Simulation summary

Crystal, Symmetry, Case, Functional, Remark, Result
VO, I4̄m2, -, r2SCAN+SOC, -, D(E) averaged from about 0.4 eV below to about 0.4 eV above E_F 0.429 states/eV per atom; maximum spin magnetic moment on a single atom 1.945 Bohr magnetons; largest single-atom μ_orb (magnitude) 0.024 Bohr magnetons
CuSc₄MnSe₈, R3m, -, r2SCAN, -, D(E) averaged from about 0.4 eV below to about 0.4 eV above E_F 0.183 states/eV per atom; spin polarisation in the vicinity of the Fermi level 80.99 %; maximum spin magnetic moment on a single atom 4.175 Bohr magnetons
Mg₅Ni₆Al, Immm, -, r2SCAN, -, D(E) averaged from about 0.4 eV below to about 0.4 eV above E_F 0.502 states/eV per atom
Mn2Pd3Al, P4mm, spins alternating (101) planes, MS-PBEl, -, D(E) averaged from about 0.4 eV below to about 0.4 eV above E_F 0.425 states/eV per atom; maximum spin magnetic moment on a single atom 3.979 Bohr magnetons
Hf₃Ir₅, Pbam, -, vdW-DF-cx, "doubtful: the average over energy may be far from the value at the Fermi level itself, and can even change the other way", D(E) averaged from about 0.4 eV below to about 0.4 eV above E_F 0.431 states/eV per atom
Au2Al3Zn, Pn-3m, -, optPBE-vdW, doubtful, D(E) averaged from about 0.4 eV below to about 0.4 eV above E_F 0.353 states/eV per atom
ordered Pd₅AuSe₀.₅S₀.₅, I4/mmm, +2% uniaxial strain parallel to [001], r2SCAN, -, D(E) averaged from about 0.4 eV below to about 0.4 eV above E_F 0.614 states/eV per atom; E_strained − E_unstrained 1.948 meV/atom; axial stress under uniaxial loading (tensile positive) 2.084 GPa
AgTlS₂, Amm2, -, TASK, -, D(E) averaged from about 0.4 eV below to about 0.4 eV above E_F 0.259 states/eV per atom